Computed values

Crystal	Space group	Theory	Formation energy [eV per atom]
Au2Ca3Si2	Imm2	r2SCAN meta-GGA	-0.7
MgBeSi	P4/nmm	r2SCAN meta-GGA	0.0